DFT results

(101)-oriented alpha-cristobalite SiO2 with 4.9 Q3 Si-OH surface sites per nm², band of the Si-O stretch of OH bonded to Si (mixed with the bend of OH bonded to Si; motion of the slab's own bonds; 4 modes per cell) at the reacting site before the step O-H* + HfCp(NMe2)3 → O-Hf(C5H5)(NMe2)2* + HNMe2, 1.6 nm² per periodic cell
functional: GGA-PBEsol
mean length of the stretching bonds: 1.642 Å

otherwise clean Si(001)-(2×1) surface, band of the symmetric Si-H stretch of SiH2 bonded to two Si (one mode per cell) at the reacting site before the step SiH2* → Si* + H2(g) (bridging the two atoms of one dimer (Si and Si)), 2.4 nm² per periodic cell
functional: GGA-PBEsol
mean length of the stretching bonds: 1.499 Å